Computed values

Task: estimate the DFT (r2SCAN) result for hexagonal La1 Ni10 Sr1 (P6/mmm).
Answer: magnetic moment 0.36 μB per atom

Q: What does DFT (r2SCAN) give for tetragonal Al2 Co1 (I4/mmm)?
A: The magnetic moment is 0.32 μB per atom.

Q: What does DFT (r2SCAN) give for Mg2Ni3Ge (R-3m)?
A: The magnetic moment is 0.00 μB per atom.

Task: estimate the DFT (r2SCAN) result for Au5In (R32).
Answer: magnetic moment 0.00 μB per atom

Q: What does DFT (r2SCAN) give for orthorhombic Ba1 Bi1 P1 Zn2 (Pnma)?
A: The magnetic moment is 0.00 μB per atom.

Task: estimate the r²SCANh result for rhombohedral Ca2 Mg1 Mo1 O6 (R3).
Answer: magnetic moment 0.00 μB per atom

Q: What does r²SCAN+U give for rhombohedral Fe2 Mn1 O6 Re1 (R3)?
A: The magnetic moment is 0.20 μB per atom.

Q: What does DFT (r2SCAN) give for rhombohedral Ce1 Ni2 Zn1 (R-3m)?
A: The magnetic moment is 0.00 μB per atom.

Task: estimate the HSE06+D3 result for cubic Pb1 Pt1 S1 (P213).
Answer: magnetic moment 0.00 μB per atom

Task: estimate the DFT (r2SCAN) result for CsAsS2 (Cc).
Answer: magnetic moment 0.00 μB per atom

Task: estimate the DFT (r2SCAN) result for hexagonal C1 Gd2 N4 Ta3 (P63/mmc).
Answer: magnetic moment 0.00 μB per atom

Q: What does r²SCAN+rVV10 give for CsC8P (P21/m)?
A: The magnetic moment is 0.00 μB per atom.